DFT results

DFT-LDA gives the (11-20) facet of GaZn2Sc3 in P-3m1 (thickness t = 7.0 Å) a vacuum work function of 4.09 eV.